First-principles data

According to DFT-PBEsol, Cu_i[0] in ordered Mg0.5Zn0.5O (space group P3m1, no. 156) (36-atom cell, from the pure elements) has an energy of formation of 3.95 eV.
At the optB86b-vdW level, Sn_Ge[0] (next to 4 Si) in ordered Sn0.125Si0.375Ge0.5 (space group Pmm2, no. 25) (32-atom cell, from the pure elements) shows an energy of formation of 0.29 eV.
According to DFT-PBEsol, a neutral Ni vacancy (site 2 of 4) in Ti3CoNi4Si4 (space group Pm) (24-atom cell, from the pure elements) has an energy of formation of 2.44 eV.
At the rev-vdW-DF2 level, Te_Mo[0] (next to 6 Se) in MoSeTe (space group P-6m2, no. 187) (24-atom cell, from the pure elements) shows an energy of formation of 4.44 eV.